When strontium molybdate(IV) (SrMoO3) (space group C2/c) (double counting: following, bands: r2scan, kelvin: 600) is calculated with r2SCAN+DMFT at 600 K, the magnetic ions' share of the states at the poorer edge of the gap by DMFT, taken as 0 if there is no gap or a wide band sets it is 0.00 %. We ran r2SCAN+DMFT at 600 K on Cu8GeSi3O16 (space group P-4m2) (double counting: following, bands: r2scan, kelvin: 600) and found that its magnetic ions' share of the states at the poorer edge of the gap by DMFT, taken as 0 if there is no gap or a wide band sets it is 45 %.